* Pb₂Ge₃Si₇ in Cm: r²SCAN average of the 4 shortest interatomic distances from the Pb site 2.777 Å
* Li4MgPbO4 in C2/m: PBEsol average of the 4 shortest interatomic distances from the Pb site 2.351 Å
* Sn₂Pb₃Si₃ in Cm: r²SCAN average of the 4 shortest interatomic distances from the Pb site 2.822 Å
* PbGeSi₂O₈ in C2: PBEsol average of the 4 shortest interatomic distances from the Pb site 2.061 Å
* BaPbZr₂O₆ in Pm: LDA average of the 4 shortest interatomic distances from the Pb site 2.570 Å
* SnPbSi in Pm: PBE average of the 4 shortest interatomic distances from the Pb site 2.877 Å
* PbSi₂N₄ in Cc: PBE average of the 4 shortest interatomic distances from the Pb site 2.101 Å